According to SCAN+rVV10, Ga at the Sn position (GaSn) (site 2 of 3) in Mg4Pd2Sn5 (P2/m, no. 10) (substitution level 1/15) (remark: doubtful: it includes the strain energy of another functional's geometry) has a substitution energy of 0.07 eV.